Crystal & Symmetry & Functional & B$_0$ [GPa] \\
\hline
B2 ZnTi & Pm-3m & DFT-r2SCAN & 126 \\